Calculated properties

formula; space group; functional; energy above hull [meV/atom]; cohesive energy [eV/atom]; density [g/cm³]; formation energy with spin-orbit coupling [eV/atom]; expt.
Sc2Te3; No. 71; r2SCAN+rVV10; 36; 4.59; 5.24; -1.397; "Sc2Te3 (hexagonal): density 5.29 g/cm³ (298 K); Sc2Te3 (phase not stated): cohesive energy 4.38 eV per atom (heats of formation)"